DFT results

Task: estimate the PBEsol (partly with r2SCAN force constants) + T-matrix and Boltzmann transport result for substitutional selenium (Se_C) in C in Fd-3m, #227 (charge state +1, 1 unpaired electron, free-carrier scattering neglected) (remark: the same calculation in r2SCAN missed its lab check on dopants that give free carriers; leaves out scattering by the defect's spin or reorientation; rough, as it's largely extrapolated to long waves; from a small supercell, whose images affect the defect strongly).
Answer: kL (300 K, defect conc. 1e21 cm⁻³) 76.9 W/(m K)

Task: estimate the PBEsol ΔSCF on r2SCAN+rVV10 geometries result for a surface F atom (bonded to 3 Hf; 3.5 Å below the adsorbate-free surface's top heavy atom; one of 2 alike) beside intact adsorbed AlEt3 on fluorinated (-111) face of monoclinic-phase HfO2 carrying 18.3 fluorine atoms per square nanometer (adsorbed at a surface density of 0.76 × 10¹⁴ per cm²) (remark: its lab check passed, but had no case like this; the surface is metastable, as it has a lower form; partly dissociated, with a bond stretched by over 18%; a bond of the surface opens).
Answer: EB(F 1s) (adsorbate-free surface E_vac = 0, calibrated to one experimental line) 692.68 eV

Q: What does r2SCAN ΔSCF on r2SCAN+rVV10 geometries give for an F atom (in C4F2; bonded to C; one of 2 alike) of reacted hexafluorobutadiene (split into C4F2 (on N and Ta) and 4 × F (on Ta)) on clean, distorted cubic TaN(100) surface (adsorbed at a surface density of 0.65 × 10¹⁴ per cm²) (remark: not checked against measurements; the thin slab distorts; the surface is metastable, as it has a lower form; the slab is probably too thin, so it may be 0.4 eV off; other products may be lower)?
A: The core-level F 1s binding-energy shift (relative to F bonded to C in gaseous C4F6, a weighted mean over 6 such atoms, after adding the adsorbate-free surface's work function) is -4.50 eV, the initial-state part of the F 1s shift (relative to F bonded to C in gaseous C4F6, a weighted mean over 6 such atoms, after adding the adsorbate-free surface's work function) is -1.78 eV and the final-state (screening) part of the F 1s shift (relative to F bonded to C in gaseous C4F6, a weighted mean over 6 such atoms, after adding the adsorbate-free surface's work function) is -2.72 eV.

Task: estimate the transition-state theory on HSE06-D3(BJ)//r2SCAN+rVV10 result for the reaction O-TiBr3* + H2O → O-TiBr2(OH)* + HBr (co-reactant's ligand exchange; following O-H* + TiBr4 → O-TiBr3* + HBr; the grafted Ti is bonded to one O of the surface) on α-cristobalite SiO2(101) at a hydroxyl coverage of 4.9 nm⁻² (one OH per silanol Si) (1.63 nm² supercell) (remark: r2SCAN+rVV10 missed its lab check on barriers; the products lie above the transition state).
Answer: log10 of the number of barrier crossings per second per free site from the gas at 1 Torr and 200 °C 1.8, log10 of the number of barrier crossings per second per free site from the gas at 1 Torr and 300 °C 1.5, log10 of the number of barrier crossings per second per free site from the gas at 1 Torr and 400 °C 1.4, log10 surface reaction rate constant (s⁻¹, from the adsorbed state, 100 °C) 1.5, log10 surface reaction rate constant (s⁻¹, from the adsorbed state, 200 °C) 3.7 and log10 surface reaction rate constant (s⁻¹, from the adsorbed state, 300 °C) 5.1